Computed values

| crystal | case | functional | remark | Bader charge of the molecule [e] | bond length in the molecule [Å] | largest displacement of an atom of the glass [Å] | strain energy of the glass [eV] |
|---|---|---|---|---|---|---|---|
| amorphous SiOₓ with x = 1.75 (modelled as Si40O70) | one HF molecule, at one cell's bottleneck, in a ring of 10 Si and 9 O atoms, centred 1.97 Å from the nearest atom of the undisturbed glass, closest contact H to O 1.49 Å, at the transition state | r2SCAN+rVV10 | the glass is a bond-switching model | -0.06 | 0.960 | 0.54 | 0.39 |